vacancy-compensated Mg-doped Pca2₁ HfO2, Mg on 3.12% of cation sites and vacancies on 1.56% of O sites, (111) film, -2% biaxial strain, Hf31MgO63 SQS cell, homogeneous polarization switching via the tetragonal phase
functional: DFT (LDA)
remark: the same calculation in r2SCAN+rVV10 missed its lab check; real films switch at far lower fields
intrinsic coercive field from the maximum slope of the switching path, forward: 14.2 MV/cm
ideal coercive field from the steepest point of the switching energy profile, backward: 11.5 MV/cm

Hf0.5Zr0.5O2 (polar orthorhombic, No. 29) doped with Gd and Nb on 12.5% and 12.5% of the cation sites respectively, mechanically free, single SQS configuration Hf12Zr12Gd4Nb4O64, uniform polarization flip, spacer layers turn polar and polar layers turn into spacers
functional: DFT-r2SCAN
remark: the same calculation in r2SCAN+rVV10 missed its lab check; real films switch at far lower fields
intrinsic coercive field from the maximum slope of the switching path, forward: 5.6 MV/cm
ideal coercive field from the steepest point of the switching energy profile, backward: 9.5 MV/cm

AlN (wurtzite), Ca content 12.5% and Ge content 12.5% of cation sites, unstressed, one Al36Ca6Ge6N48 SQS, uniform polarity inversion across the flat-layer hexagonal state
functional: DFT-PBEsol
remark: the same calculation in r2SCAN+rVV10 missed its lab check; real films switch at far lower fields
intrinsic coercive field from the maximum slope of the switching path, forward: 29.6 MV/cm
ideal coercive field from the steepest point of the switching energy profile, backward: 27.7 MV/cm

polar orthorhombic (Pca21) ZrO2 with Gd on 6.25% of the cation sites and compensating vacancies on 1.56% of the O sites, (111) film at +1% biaxial strain, one quasi-random Zr30Gd2O63 cell, uniform polarization reversal with oxygen crossing the cation planes, through Pbcm
functional: DFT (LDA)
remark: the same calculation in r2SCAN+rVV10 missed its lab check; real films switch at far lower fields
intrinsic coercive field from the maximum slope of the switching path, forward: 17.2 MV/cm
ideal coercive field from the steepest point of the switching energy profile, backward: 16.8 MV/cm

wurtzite GaN with B on 4.17% of the cation sites, (0001) film at +3% biaxial strain, one quasi-random Ga46B2N48 cell, uniform polarization reversal through the layered hexagonal structure
functional: DFT (LDA)
remark: the same calculation in r2SCAN+rVV10 missed its lab check; real films switch at far lower fields
intrinsic coercive field from the maximum slope of the switching path, forward: 36.4 MV/cm
ideal coercive field from the steepest point of the switching energy profile, backward: 36.6 MV/cm

polar orthorhombic (Pca21) HfO2 with La on 12.5% of the cation sites and Ta on 12.5% of the cation sites, stress-free, one quasi-random Hf24La4Ta4O64 cell, uniform polarization reversal with oxygen crossing the cation planes, through Pbcm
functional: r2SCAN+rVV10
remark: this method missed its lab check; the polar phase is strongly distorted; real films switch at far lower fields
intrinsic coercive field from the maximum slope of the switching path, forward: 13.0 MV/cm
ideal coercive field from the steepest point of the switching energy profile, backward: 15.7 MV/cm

wurtzite Al0.83Sc0.17N alloyed with Gd at 16.7% of the cation sites, unstressed, one Al32Sc8Gd8N48 SQS, uniform polarity inversion across the flat-layer hexagonal state
functional: r2SCAN+rVV10
remark: this method missed its lab check; real films switch at far lower fields
intrinsic coercive field from the maximum slope of the switching path, forward: 20.3 MV/cm
ideal coercive field from the steepest point of the switching energy profile, backward: 23.1 MV/cm

polar orthorhombic (Pca21) Hf0.5Zr0.5O2 with Gd on 6.25% of the cation sites and compensating vacancies on 1.56% of the O sites, (111) film at 0% biaxial strain, one quasi-random Hf15Zr15Gd2O63 cell, uniform polarization reversal with the polar and spacer layers swapping roles
functional: DFT (LDA)
remark: the same calculation in r2SCAN+rVV10 missed its lab check; real films switch at far lower fields
intrinsic coercive field from the maximum slope of the switching path, forward: 9.8 MV/cm
ideal coercive field from the steepest point of the switching energy profile, backward: 6.8 MV/cm